Crystal, Space group, Case, Method, Result
YZrTi2P2, I4mm, on the lattice of ScZrTi2P2, PET-OMat-S (machine-learned potential), softest optical mode frequency at q = 0 (negative if unstable) 152.7 1/cm
alpha-germanium, -, under 3 GPa, WC, calculated lowest direct bandgap 0.207 eV